UCaBa<sub>2</sub>O<sub>6</sub> [C2/m, monoclinic], Li<sub>Ca</sub> defect, in the growth that favours it most / r2SCAN with HSE06 band edges / formation energy at the VBM for charge state -1: 2.39 eV
apatite-type V<sub>3</sub>Ba<sub>5</sub>O<sub>12</sub>F, O<sub>F</sub> defect, in the growth that favours it most / r2SCAN with HSE06 band edges (remark: further charges may be stable) / formation energy at the VBM for charge state 0: 1.09 eV / formation energy at the VBM for charge state -1: 3.70 eV
ZrIn<sub>3</sub>Sc<sub>3</sub>Se<sub>8</sub> [R-3m, rhombohedral], Nb<sub>Zr</sub> defect, in the growth that favours it most / r2SCAN+rVV10 with HSE06 band edges (remark: further charges may be stable) / formation energy at the VBM for charge state -1: 1.03 eV / formation energy at the VBM for charge state -2: 1.23 eV
calcium gallate [Pna2<sub>1</sub>, orthorhombic], Si<sub>Ga</sub> defect, site 4a at 0.09 0.69 0.67, in the growth that favours it most / r2SCAN with HSE06 band edges (remark: further charges may be stable) / formation energy at the VBM for charge state +1: -3.54 eV
rock-salt SrS [Fm-3m], Sr vacancy, in the growth that favours it most / r2SCAN+rVV10 with HSE06 band edges / formation energy at the VBM for charge state +4: 2.31 eV / formation energy at the VBM for charge state +3: 2.19 eV / formation energy at the VBM for charge state +2: 2.00 eV / formation energy at the VBM for charge state +1: 2.91 eV / formation energy at the VBM for charge state 0: 3.70 eV / formation energy at the VBM for charge state -1: 3.84 eV
Sc<sub>2</sub>CF<sub>2</sub> [P-3m1, trigonal], Zr<sub>Sc</sub> defect, in the growth that favours it most / r2SCAN+rVV10 with HSE06 band edges / formation energy at the VBM for charge state +1: -0.81 eV / formation energy at the VBM for charge state 0: 1.03 eV
inverse spinel MgGa2O4 [Imma], Li on Mg's site, in the growth that favours it most / r2SCAN with HSE06 band edges (remark: further charges may be stable) / formation energy at the VBM for charge state 0: 1.88 eV / formation energy at the VBM for charge state -1: 3.43 eV
HgBeS2 [Pna21], La on Hg's site, in the growth that favours it most / r2SCAN with HSE06 band edges (remark: further charges may be stable) / formation energy at the VBM for charge state +1: 0.01 eV / formation energy at the VBM for charge state -1: 4.64 eV